junction between In₀.₀₆₂₅Al₀.₄₃₇₅Ga₀.₅As and Al₀.₅₆₂₅Ga₀.₄₃₇₅As₀.₇₅P₀.₂₅, (001) orientation, at the in-plane lattice constant of GaAs | HSE06+SOC | conduction band offset (Al₀.₅₆₂₅Ga₀.₄₃₇₅As₀.₇₅P₀.₂₅ relative to In₀.₀₆₂₅Al₀.₄₃₇₅Ga₀.₅As): -0.122 eV | valence band offset (In₀.₀₆₂₅Al₀.₄₃₇₅Ga₀.₅As relative to Al₀.₅₆₂₅Ga₀.₄₃₇₅As₀.₇₅P₀.₂₅): 0.179 eV | computed energy gap of In₀.₀₆₂₅Al₀.₄₃₇₅Ga₀.₅As: 1.848 eV | computed energy gap of Al₀.₅₆₂₅Ga₀.₄₃₇₅As₀.₇₅P₀.₂₅: 1.905 eV
In0.25Ga0.75N/Al0.75Ga0.25N on GaN(0001) | HSE06+SOC | conduction band offset (Al₀.₇₅Ga₀.₂₅N relative to In₀.₂₅Ga₀.₇₅N): 1.559 eV | computed energy gap of In₀.₂₅Ga₀.₇₅N: 2.295 eV | computed energy gap of Al₀.₇₅Ga₀.₂₅N: 4.544 eV
crystalline Ta3HfN4 on amorphous HfO2 with 7 O/nm² between them | r2SCAN meta-GGA (remark: a learned potential made the glass) | vacuum work function of the separated metal slab: 5.615 eV
Ti-terminated Ti₂SnC (0001) (211 MAX type)–Zn (0001) interface | r2SCAN+rVV10 | interface separation energy: 3.39 J/m2 | interfacial work of adhesion (bounded above by 2γ of the metal): 1.15 J/m2 | Young–Dupré contact angle: 0 ° | separation between the metal and substrate slabs: 2.14 angstrom
Ni₂B (101) (CuAl2 type)–Sn (100) interface | r2SCAN+rVV10 | interface separation energy: 2.67 J/m2 | Young–Dupré contact angle: 0 ° | separation between the metal and substrate slabs: 1.66 angstrom
Pm-3m FeNi3(100) on P3121 GeO2(10-11) | r2SCAN+rVV10 | closest atomic contact across the interface: 1.95 angstrom
Si (100)–YSe interface | r2SCAN with HSE06 band edges (remark: this method failed its lab check) | n-type SBH: 0.45 eV | p-type SBH: 0.67 eV
orthorhombic AgCu₂PS₄ (010) on top of hexagonal LiO (10-10) | r2SCAN+rVV10 | work of separation per unit area: 0.24 J/m2 | closest atomic contact across the interface: 2.50 angstrom | potential step due to the interface dipole: 0.19 eV
a-ZrO₂ covered by crystalline TaYN₂, with 2 interfacial O atoms per nm² | r2SCAN meta-GGA (remark: a learned potential made the glass; this method failed its lab check) | effective metal work function: 3.433 eV
AlN (000-1)–LaIr₂ interface | r2SCAN with HSE06 band edges (remark: this method failed its lab check) | n-type SBH: 2.58 eV | p-type SBH: 3.03 eV
P-3m1 TiS2(0001) on Fd-3m ZnAl2S4(111) | r2SCAN+rVV10 | work of separation per unit area: 0.76 J/m2 | closest atomic contact across the interface: 2.42 angstrom | potential step due to the interface dipole: 0.37 eV
Pnma YScO3(100) on P42/mnm RuO2(100) | r2SCAN+rVV10 (remark: an idealized interface; this method failed its lab check) | inverse interfacial capacitance density including ionic relaxation: 0.7 m²/F | ΔEOT (relaxed ions): 0.2 angstrom
Si (111)–IrGa interface | r2SCAN with HSE06 band edges (remark: this method failed its lab check) | n-type SBH: 0.70 eV | p-type SBH: 0.42 eV
cubic BaMoO₃ (111) on top of trigonal AlAsO₄ (0001) | r2SCAN+rVV10 (remark: this method failed a lab check: work of separation) | work of separation per unit area: 2.45 J/m2
orthorhombic Cu₃PSe₄ (110) on top of orthorhombic ScAlN₂ (010) [wurtzite (10-10)] | r2SCAN+rVV10 | work of separation per unit area: 1.19 J/m2 | closest atomic contact across the interface: 1.93 angstrom | potential step due to the interface dipole: 1.92 eV
cubic K (111)/hexagonal TlInS₂ (0001) contact | r2SCAN+rVV10 with HSE06 band edges (remark: this method failed a lab check: a barrier's change between two metals on one substrate) | n-type SBH: -0.35 eV | p-type SBH: 1.13 eV